DFT results

Calculations on the coincidence interface of Rh(111) with N-terminated WC-type TaN(0001) (surface cell ratio 16:13, misorientation 13.9°, ε1 = 1.5% and ε2 = 1.5% in TaN) with r2SCAN (remark: not checked against measurements; an idealized interface) yield a work of cleaving inside the Rh, leaving its interfacial layer attached of 4.37 J/m². With B2GP-PLYP-D3(BJ)//ωB97X-D3(BJ), we obtain for the gas-phase ion-pair formation e⁻ + P(tBu)Cl2 → P(tBu)Cl⁺ + Cl⁻ + e⁻ (remark: not checked against measurements) a thermochemical threshold energy at 0 K of 7.71 eV.